DFT results

The (010) surface of BaPd2Al5 [Immm] (11.0 Å film) was studied in BEEF-vdW, where its work function φ equals 3.68 eV.
A (10-10)-oriented slab of Ag6LaBa2 (~7 Å thick ({11-20} of the parent hexagonal lattice), outermost Ag replaced by Hg) was studied in HSE06, where its work function φ equals 3.10 eV.